Compound, Space group, System, Method, Remark, Result
Ti4FeZn, P4/mmm, "(1 1 0) surface plane, 8.3 Å thin film", LDA, -, density of states within about 0.2 eV of the Fermi level 1.131 states/eV per atom; spin polarisation near the Fermi level 11.00 %; largest spin moment on one atom 0.352 μB
V2Pd5, C2/c, "(110) surface, 8.7 Å film", r²SCAN, -, density of states within about 0.2 eV of the Fermi level 0.803 states/eV per atom; spin polarisation near the Fermi level 38.34 %; largest spin moment on one atom 1.947 μB
ZrNbMn4, P-3m1, "(10-10) surface plane, 12.5 Å thin film", r²SCAN, -, density of states within about 0.2 eV of the Fermi level 0.774 states/eV per atom; spin polarisation near the Fermi level -9.39 %; largest spin moment on one atom 4.078 μB
CoPt, -, "film, in (001) orientation,, approximately 7 Å thick, with Pd on the outermost Pt sites", r²SCAN, -, density of states within about 0.2 eV of the Fermi level 0.936 states/eV per atom; spin polarisation near the Fermi level -64.93 %; largest spin moment on one atom 2.037 μB
CoGa2, I4/mmm, "(1 0 0) surface plane, 4.0 Å thin film", HSE, doubtful, density of states within about 0.2 eV of the Fermi level 0.482 states/eV per atom
Ir3Rh, P63/mmc, "(0001) surface, 11.0 Å film", BLYP, -, density of states within about 0.2 eV of the Fermi level 1.394 states/eV per atom
VNiGa, P6_3/mmc, "(11-20) surface plane, 8.2 Å thin film", WC, -, density of states within about 0.2 eV of the Fermi level 0.837 states/eV per atom
Ba2SnBi2, Immm, "(0 1 0) surface plane, 11.1 Å thin film", r2SCAN+D3(BJ), -, density of states within about 0.2 eV of the Fermi level 0.541 states/eV per atom